According to HSE06 ΔSCF, an N atom (bonded to 4 Ga at 1.94 to 1.96 Å; 3.2 Å from the defect's centre; 3.5 Å into the GaN from the interface at the N face (000-1) of GaN) at an N vacancy (charge 0; spin moment 1 μB; 3.6 Å into the GaN from the interface at the N face (000-1) of GaN) in a stack of pseudomorphic Al₀.₂₅Ga₀.₇₅N layer on a GaN(0001) substrate (remark: atoms' shifts narrowly missed their lab check; one small model of the interface; the alloy is an ordered stand-in; the mean of any spin-split line) has a core-level N 1s binding-energy shift (relative to the mean line inside the GaN without the defect) of -0.15 eV.

At the HSE06 ΔSCF level, an N atom (bonded to 4 Ga at 1.89 to 2.01 Å; 2.8 Å from the defect's centre; 1.4 Å into the GaN from the interface at the Ga face (0001) of GaN) at an O vacancy with added F (charge 0; spin moment 1 μB; 1.0 Å into the amorphous SiO2 from the interface at the Ga face (0001) of GaN) in a stack of SiO₂/GaN (polar faces) (remark: atoms' shifts narrowly missed their lab check; one small model of the interface; the mean of any spin-split line) shows a core-level N 1s binding-energy shift (relative to the same atom without the defect) of 0.17 eV.